{"compound": "OSG network (SiCOH) of composition Si₃₀C₁₀O₅₅H₃₀ with a third as many CH3 groups as silicon atoms", "system": "one NO molecule, bottleneck of one cell, d(center–nearest atom) = 1.8 Å in the unperturbed host, guest–host d_min = 2.44 Å for O···H", "method": "r2SCAN+rVV10", "remark": "the glass is a bond-switching model; the search can miss sites where the gas takes an electron or reacts; the top is approximate, as no saddle converged", "length of the diffusive jump over the energy barrier [Å]": 4.1, "largest shift in position of a glass atom from before to after the hop [Å]": 1.1}
{"compound": "reduced-density amorphous InGaZnO₄ (ρ = 5.53 g cm⁻³)", "system": "Zn atom (bonded to 4 O; 3.58 Å from the defect) (the lower in coupling of 2 such) at interstitial H (charge +1; as a hydroxyl; nearest metals Ga at 2.3 Å, Zn at 2.6 Å, Zn at 2.9 Å, Zn at 3.6 Å and Zn at 3.6 Å)", "method": "LAK on r2SCAN geometries", "remark": "such values missed their lab check; a learned potential made the glass; includes a lasting rearrangement of the glass", "⁶⁷Zn quadrupolar coupling constant C_Q [MHz]": -17.4}